crystal, case, theory, remark, quadrupole coupling C_Q of ¹⁷O [MHz]
InGaZnO₄ in a low-density amorphous state at 5.24 g/cm³, "O atom (bonded to 4 In at 2.12 to 2.49 Å), defect-free, melt-quenched sample 4", LAK on r²SCAN geometries, such values missed their lab check; a learned potential made the glass, 3.00